{"compound": "gaseous ReOF2", "system": "name: difluorooxorhenium", "method": "ωB97X-D3(BJ)", "Hirshfeld atomic charge of Re [e]": 0.61, "Hirshfeld atomic charge of O [e]": -0.23, "Hirshfeld partial charge on each fluorine atom [e]": -0.19, "Hirshfeld spin density on Re": 0.90, "Hirshfeld spin density on O": -0.04, "Hirshfeld atomic spin population of each F": 0.07}
{"compound": "(010) 180° domain wall in orthorhombic Pca21 HfO₂", "system": "with the tetragonal pattern reversed and the polar layers shifted by half a cell, strained across the polar axis by +1.5% along a and 0% along b", "method": "HSE06 on r²SCAN+rVV10 geometries", "remark": "not checked against measurements", "domain wall energy density [mJ/m²]": 435, "DW motion barrier for a uniform one-step displacement of the whole wall, O confined to its cation tetrahedron [mJ/m²]": 215.0}
{"compound": "a-InGaZnO₄ (cooling rate 270 K/ps)", "system": "Zn atom (neighbours O at 1.92, 1.94 and 2.03 Å; H at 1.59 Å; nearest metal Zn at 2.82 Å; 1.59 Å from the defect) at interstitial H (charge -1; as H on metal; nearest metals Zn at 1.6 Å, In at 1.8 Å, Zn at 3.0 Å, Ga at 3.2 Å and In at 3.3 Å)", "method": "LAK ΔSCF on r²SCAN geometries", "remark": "not checked against measurements; a learned potential made the glass; usually not the lowest form at this charge; includes a lasting rearrangement of the glass; without the cell's charged background, about 0.2 eV higher per unit of positive charge", "ΔBE(Zn 2p) relative to the Zn mean in the defect-free film [eV]": -0.77}
{"compound": "single Fe adatom on H-terminated Si(111) (one H per surface Si atom)", "method": "rev-vdW-DF2", "remark": "the same calculation in r2SCAN+rVV10 missed its lab check on barriers; the adatom is metastable, as it's lower once it enters or rearranges the surface; it lies within the top layers, so is no ordinary adatom", "E_d (hopping, easiest direction) [eV]": 0.854}
{"compound": "W6/MoS₂ monolayer, freestanding, with 1 in 16 top S atoms vacant", "system": "unreacted adsorbed state", "method": "rev-vdW-DF2", "remark": "the same calculation in r2SCAN+rVV10 missed its lab check; the flat form isn't level", "energy of the heaped or upright form less the flat-lying form [eV]": -1.41}
{"compound": "single C adatom on a freestanding 1T-PtSe₂ monolayer", "method": "HSE06", "remark": "the same atoms are lower as another defect; an unsure charge correction; such values missed their lab check", "E(2+/+) - E_VBM [eV]": -0.33, "E_CBM - E(2+/+) [eV]": 2.31, "position of the +2/+1 defect transition level relative to E_vac [eV]": -6.46}
{"compound": "neutral Y atom interacting with a neutral Zr atom in vacuum", "system": "lowest-lying electronic state obtained", "method": "scalar-relativistic r²SCAN", "gap from the lowest to the next electron configuration found with the atoms 0.5 Å apart [eV]": 0.76, "gap from the lowest to the next electron configuration found with the atoms 0.6 Å apart [eV]": 0.70, "gap from the lowest to the next electron configuration found with the atoms 0.7 Å apart [eV]": 0.34, "gap from the lowest to the next electron configuration found with the atoms 0.8 Å apart [eV]": 0.35, "gap from the lowest to the next electron configuration found with the atoms 0.9 Å apart [eV]": 0.01, "gap from the lowest to the next electron configuration found with the atoms 1 Å apart [eV]": 0.60}
{"compound": "the gas-phase protolysis HfI4 + HCl → HfClI3 + HI", "method": "r²SCAN-D4//ωB97X-D3(BJ)", "remark": "the same calculation in ωB97M-V missed its lab check on transition metals' reaction enthalpies", "heat of reaction ΔH at 298 K [kJ mol⁻¹]": -18.0}
{"compound": "gaseous As(SiH3)2⁻", "system": "singlet, anion of: bis(silyl)arsenic", "method": "ωB97X-D3(BJ)", "E_ZPE [eV]": 1.359}
{"compound": "amorphous In-Ga-Zn oxide (In:Ga:Zn = 2:3:1)", "system": "In atom (bonded to 5 O; 2.94 Å from the defect) at interstitial H (charge +1; as a hydroxyl; nearest metals Ga at 2.4 Å, In at 2.6 Å, In at 2.9 Å, Zn at 3.0 Å and Ga at 3.1 Å)", "method": "LAK on r²SCAN geometries", "remark": "such values missed their lab check, which had only other elements; a learned potential made the glass; includes a lasting rearrangement of the glass", "indium-115 quadrupolar coupling C_Q [MHz]": 231}
{"compound": "elementary step Mo(HF)(NH)F₅* → Mo(NH)F₅* + HF* on the Mo/N termination of β-Mo₂N(001)", "method": "optB88-vdW//rev-vdW-DF2", "remark": "this method puts whole depositions too far uphill; a bond is so stretched that an adsorbate may be little more than its pieces", "energy change of the surface reaction, each species adsorbed on its own [eV]": -0.23}
{"compound": "gaseous SiH3N(C(CH3)(NCH(CH3)2))(CH(CH3)2)", "method": "PBE0-D3(BJ)", "nearest-neighbour C–H distance [Å]": 1.090, "d_max(C-H) [Å]": 1.10, "shortest C-C bond length [Å]": 1.500, "longest carbon-carbon bond length [Å]": 1.52, "nearest-neighbour C–N distance [Å]": 1.280, "d_max(C-N) [Å]": 1.46}
{"compound": "[GaF₂(H₂O)₄]⁺ dissolved in water", "system": "octahedral, spin multiplicity 1", "method": "ωB97M-V/SMD//B3LYP-D4 with no outer waters", "Ga-F bond order (Wiberg)": 0.53, "Ga–OH₂ bond order (Wiberg)": 0.35}
{"compound": "CH adsorbed on Rh(111) precovered with 4.0 I per nm²", "system": "1.01 nm² cell", "method": "RPBE//rev-vdW-DF2", "remark": "the same calculation in rev-vdW-DF2 missed its lab check on clean surfaces", "energy of formation from CH₄(g) and H₂(g) [eV]": 1.37, "change in adsorption energy relative to the clean surface (positive = weaker binding) [eV]": 0.35}
{"compound": "layered hexagonal AlN doped with 27.1 cat% Sc, held flat", "system": "in-plane cell vectors of the wurtzite phase's (0001) plane scaled by +1% biaxial strain, one special quasi-random Al₃₅Sc₁₃N₄₈ cell", "method": "LDA", "remark": "not checked against measurements", "film energy relative to the wurtzite-type film [meV per formula unit]": 160.3}
{"compound": "complexation reaction [Hf(HPO₄)(OH)₂(H₂O)₃] + H₃PO₄ ⇌ [Hf(HPO₄)(H₂PO₄)(OH)(H₂O)₃] + H₂O in aqueous medium", "system": "ligand, in any protonation state: phosphate", "method": "LC-ωPBE-D3(BJ)/SMD//B3LYP-D4 with no outer waters", "remark": "not checked against measurements, and ωB97M-V/SMD's mean absolute error on binding constants is 8.1 log units", "base-10 logarithm of the equilibrium constant at 25 °C": 10.9}
{"compound": "a-In-Ga-Zn-O (In:Ga:Zn = 2:1:3) containing an O_i defect", "system": "at a site where it rests at charge 0 as a peroxide ion, with O bonded to Zn at 1.99 Å, Zn at 2.01 Å, Zn at 2.41 Å, and O bonded to Zn at 2.05 Å, Zn at 2.18 Å, In at 2.27 Å", "method": "HSE06", "remark": "a learned potential made the glass; not checked against measurements, and a related check on crystals missed; a single hole may be bound too weakly; one site in one model; includes a lasting rearrangement of the glass", "E_CBM - E(0/-) [eV]": 0.26, "E_CBM - E(-/2-) [eV]": 0.80, "E(0/-) - E_VBM [eV]": 1.85, "E(-/2-) - E_VBM [eV]": 1.31}
{"compound": "gas-phase dissociative ionization e⁻ + RhCp(PMe3) → RhCp + PMe3⁺ + 2 e⁻", "method": "r²SCAN-D4//ωB97X-D3(BJ)", "remark": "not checked against measurements; a ground state's spin is unsure", "reaction threshold energy from thermochemistry at 0 K [eV]": 9.74}
{"compound": "chlorine solute at the Σ7 CSL symmetric tilt boundary (321)[-111] in fcc copper", "system": "one segregated atom for every 0.96 nm² of boundary", "method": "RPBE", "remark": "the same calculation in r2SCAN missed its lab check", "E_seg at the most favorable segregation site, relative to a substitutional site in bulk Cu (negative if bound) [eV]": -0.85}
{"compound": "aqueous conversion of [Cr(OH)2(H2O)3] (square pyramidal, quintet) to [Cr(OH)2(H2O)2] (square planar, quintet)", "system": "mass-balanced with liquid-phase water", "method": "r²SCAN-D4/SMD//B3LYP-D4 with no outer waters", "remark": "not checked against measurements", "ΔG⦵ at 25 °C [kJ mol⁻¹]": -12.8}
{"compound": "pristine AlN(10-10)", "system": "N atom (in C4H12NSi; bonded to 2 C and Si, and to Al of the surface) of reacted SiMe2(NMe2)2 (split into C4H12NSi (on Al and N) and C2H6N (on Al)), areal coverage of 1.08 per square nanometer", "method": "HSE06 ΔSCF on r²SCAN+rVV10 geometries", "remark": "its lab check passed, but had no case like this; other products may be lower", "N 1s XPS binding energy referred to the vacuum level of the surface before adsorption and calibrated to a single measured peak [eV]": 404.63, "N 1s binding energy shift relative to the substrate peak [eV]": 3.50}
{"compound": "CH₂N/Ru(10-11) adsorption system", "method": "rev-vdW-DF2", "net Bader charge of the adsorbate [e]": -0.60, "ΔΦ upon adsorption (1 adsorbate per 0.93 nm²) [eV]": -0.37, "largest harmonic frequency of the adsorbed species [1/cm]": 3079}
{"compound": "fcc ScH₂", "method": "rev-vdW-DF2", "top of the phonon spectrum, neglecting LO/TO splitting [1/cm]": 1230, "phonon zero-point energy [eV/atom]": 0.149, "vibrational entropy S_vib(298 K), per mol f.u. [J/(mol K)]": 29.0}
{"compound": "vapor-phase Mg(O₂CH)₂ splitting into neutral Mg(O₂CH) and O₂CH fragments", "method": "ωB97M-V//ωB97X-D3(BJ)", "remark": "not checked against measurements", "D_0 [eV]": 5.72}
{"compound": "Ge(100)-(2×1):OH,H with one OH and one H per dimer and the OH groups aligned along one side of the row", "system": "reaction O-H* + SiH2(NEt2)2 → O-SiH2(NEt2)* + HNEt2 (first ligand exchange), 1.28 nm² supercell", "method": "ωB97M-V//r²SCAN+rVV10", "remark": "not checked against measurements", "pre-reaction adsorption energy, negative when bound [eV]": -0.90, "reaction energy after desorption of the gaseous product, relative to the separated reactants [eV]": -0.96, "E_rxn at the most stable site found (separated products vs. separated reactants) [eV]": -1.04, "reaction energy from separated reactants to adsorbed products, before desorption [eV]": -1.42, "desorption energy of the gaseous product [eV]": 0.46}
{"compound": "ordered Hf₀.₅Zr₀.₅O₂", "space_group": "Pc", "system": "substitutional La impurity at the Hf site, polar orthorhombic phase, Hf and Zr in alternate (001) planes, charge +1, spin 1, about C1 symmetry, nucleus: Zr with 7 O at 2.03 to 2.28 Å, 7.62 Å from the atom with the most spin", "method": "r²SCAN on HSE06 geometries", "remark": "a lower, rearranged state exists; the defect's images may have set the spin's place", "quadrupolar coupling constant of ⁹¹Zr [MHz]": 23.1, "Voronoi spin population of the atom [electrons]": 0.007}
{"compound": "Si-terminated C49-TiSi₂(021) slab (cell edges a < c < b) with adsorbed HCHO", "method": "RPBE//rev-vdW-DF2", "remark": "the same calculation in rev-vdW-DF2 missed its lab check; the surface itself rearranges", "energy of adsorption (negative = exothermic) [eV]": -1.13, "formation energy relative to CH₄(g), H₂O(g) and H₂(g) [eV]": 1.24}
{"compound": "pristine m-WO₃(001)", "system": "ordered monolayer of the amine C6H7N (R-NH2 → RNH2*, R = phenyl), surface density 3.69 molecules per nm², 2 in each cell", "method": "BEEF-vdW on rev-vdW-DF2 geometries", "remark": "this kind of calculation missed its lab check; such changes were mostly too negative", "coating-induced work function change Δφ from the vacuum level shift under flat-band conditions [eV]": -1.68}
{"compound": "the aqueous cleavage of the Si-Ge bond of SiH2(GeH3)-GeH3 (a cluster model of SiGe) by F⁻", "system": "3 further explicit waters, etchant at 1 mol/L, an alternative to the lowest path found, associative path", "method": "ωB97M-V/C-PCM//B3LYP-D4", "remark": "this method missed its lab check; rough, as a constrained structure stands in for a saddle; ωB97M-V's barriers for Ge and SiGe are far above those from measured etch rates", "maximum Gibbs energy rise from the reactants or any minimum to a later transition state at 25 °C [kJ mol⁻¹]": 74.0}
{"compound": "reactant complex of the gas-phase reaction MoO2Br2 + Si(NH2)(OSiH3)3 → MoO2(NHSi(OSiH3)3)Br + HBr", "system": "singlet; second reactant: a molecular model of an amino group on oxide; surface modeled: silicon oxynitride", "method": "ωB97X-D3(BJ)", "distance between the Mo and Br atoms whose bond is broken in the reaction [Å]": 2.50, "molybdenum-bromine bond order from Mayer analysis for the bond that the reaction breaks": 0.93, "distance between the H and N atoms whose bond is broken in the reaction [Å]": 1.01, "hydrogen-nitrogen bond order from Mayer analysis for the bond that the reaction breaks": 0.91, "molybdenum–nitrogen distance for the bond that the reaction forms [Å]": 2.36, "Mo-N MBO (bond formed on reaction)": 0.41}
{"compound": "Al₄Ca", "space_group": "I4/mmm", "system": "O interstitial", "method": "r2SCAN", "ΔV_rel, 180-site supercell [Å3]": 9.0, "distance from the point-defect atom to the closest aluminum atom [Å]": 1.79}
{"compound": "fluorinated β-Ga2O3(010), with 11.6 F per nm²", "system": "reaction GaI* + F* + HI(g) → GaI2* + HF(g) at a top Ga atom (originally bonded to 3 F and 2 O), 1.37 nm² cell", "method": "ωB97M-V//r²SCAN+rVV10", "remark": "not checked against measurements; a state may be metastable; the surface is metastable, as it has a lower form", "ΔE_rxn for the ligand-uptake step [eV]": 0.40}